wurtzite gallium mononitride (P6_3mc, no. 186), substitutional Ba on the Ga site (BaGa), defects of charge -1 at 1×10²⁰ cm⁻³, no scattering by free electrons or holes, mean over crystal directions / HSE06 (partly with r2SCAN force constants) + T-matrix and Boltzmann transport (remark: the same calculation in r2SCAN missed its lab check on dopants that give free carriers; the defect's scattering is probably a little low; from a small supercell, whose images affect the defect strongly) / κph at T = 200 K 111 W/(m·K) / κph at T = 400 K 68.0 W/(m·K) / κph at T = 600 K 51.5 W/(m·K)
cubic boron nitride, substitutional As on the B site (AsB), 1 × 10²⁰ neutral defects per cubic centimeter / HSE06 (partly with r2SCAN force constants) + T-matrix and Boltzmann transport (remark: the same calculation in r2SCAN missed its lab check; from a small supercell, whose images affect the defect strongly) / κph at T = 200 K 450 W/(m·K) / κph at T = 400 K 247 W/(m·K) / κph at T = 600 K 218 W/(m·K)
IGZO (R3m, no. 160), substitutional N on the O site (NO), ordered model, O site with 3 Ga and 1 Zn neighbors, q = -1, defect density 1e20 cm⁻³, without phonon-carrier scattering, isotropic average / HSE06 (partly with r2SCAN force constants) + T-matrix and Boltzmann transport (remark: the same calculation in r2SCAN missed its lab check on dopants that give free carriers; the defect's scattering is probably a little low; the real, disordered material conducts heat much less well) / κph at T = 200 K 42.0 W/(m·K) / κph at T = 400 K 17.2 W/(m·K) / κph at T = 600 K 10.8 W/(m·K)
c-elemental silicon, C substitutional (CSi), 1 × 10²⁰ neutral defects per cubic centimeter / HSE06 (partly with r2SCAN force constants) + T-matrix and Boltzmann transport (remark: the same calculation in r2SCAN missed its lab check) / κph at T = 200 K 211 W/(m·K) / κph at T = 400 K 92.6 W/(m·K) / κph at T = 600 K 60.5 W/(m·K)
4H-carborundum, substitutional Sn on the Si site (SnSi), 4H, Si h-site, charge state 0, defect density 1e20 cm-3, isotropic average / r2SCAN + T-matrix and Boltzmann transport (remark: this method missed its lab check) / κph at T = 200 K 256 W/(m·K) / κph at T = 400 K 127 W/(m·K) / κph at T = 600 K 88.2 W/(m·K)
bixbyite diindium trioxide, substitutional Zn on the In site (ZnIn), C2 site of the In sublattice, net charge -1, 1x10^20 defects per cm^3, ignoring scattering by free electrons and holes / PBEsol (partly with r2SCAN force constants) + T-matrix and Boltzmann transport (remark: the same calculation in r2SCAN missed its lab check on dopants that give free carriers; the defect's scattering is probably a little low) / κph at T = 200 K 20.7 W/(m·K) / κph at T = 400 K 8.96 W/(m·K) / κph at T = 600 K 5.97 W/(m·K)
α-Al2O3 (R-3c), interstitial F, charge -1, no free-carrier scattering, 1e20 defects/cm³, averaged over directions / r2SCAN + T-matrix and Boltzmann transport (remark: this method missed its lab check on dopants that give free carriers; the defect's scattering is probably a little low) / κph at T = 200 K 57.6 W/(m·K) / κph at T = 400 K 23.7 W/(m·K) / κph at T = 600 K 15.7 W/(m·K)
diamond (carbon), As in an interstitial position (As_i), 1 × 10^20 defects per cm^3, each with charge +1 and 2 unpaired electrons, no phonon scattering by free carriers / r2SCAN + T-matrix and Boltzmann transport (remark: this method missed its lab check on dopants that give free carriers; leaves out scattering by the defect's spin or reorientation) / κph at T = 200 K 592 W/(m·K) / κph at T = 400 K 348 W/(m·K) / κph at T = 600 K 324 W/(m·K)
diamond-cubic germanium (Fd-3m, no. 227), H substitutional (HGe), 1×10²⁰ cm⁻³ defects in the -3 charge state, H displaced on relaxation into an interstitial–vacancy-like pair, without phonon–carrier scattering / r2SCAN + T-matrix and Boltzmann transport (remark: this method missed its lab check on dopants that give free carriers; rough, as its electronic state depends on the k-points; rough, as an atom is too loosely held to be harmonic; sensitive to a small gap between the defect's levels) / κph at T = 200 K 26.6 W/(m·K) / κph at T = 400 K 17.7 W/(m·K) / κph at T = 600 K 13.6 W/(m·K)
zinc-blende BP (F-43m), Zr on B's site, charge +1, Zr relaxed off the site, no free-carrier scattering, 1e20 defects/cm³ / PBEsol (partly with r2SCAN force constants) + T-matrix and Boltzmann transport (remark: the same calculation in r2SCAN missed its lab check on dopants that give free carriers; from a small supercell, whose images affect the defect strongly) / κph at T = 200 K 184 W/(m·K) / κph at T = 400 K 95.3 W/(m·K) / κph at T = 600 K 70.8 W/(m·K)
zinc blende gallium monophosphide, substitutional Ge on the Ga site (GeGa), 1E20 defects/cc, defect charge +1, free-carrier scattering off / PBEsol (partly with r2SCAN force constants) + T-matrix and Boltzmann transport (remark: the same calculation in r2SCAN missed its lab check on dopants that give free carriers; the defect's scattering is probably a little low) / κph at T = 200 K 145 W/(m·K) / κph at T = 400 K 61.3 W/(m·K) / κph at T = 600 K 36.3 W/(m·K)
zinc blende indium monophosphide, substitutional Ca on the In site (CaIn), 1E20 defects/cc, defect charge -1, free-carrier scattering off / HSE06 (partly with r2SCAN force constants) + T-matrix and Boltzmann transport (remark: the same calculation in r2SCAN missed its lab check on dopants that give free carriers; the defect's scattering is probably a little low) / κph at T = 200 K 33.7 W/(m·K) / κph at T = 400 K 19.7 W/(m·K) / κph at T = 600 K 14.0 W/(m·K)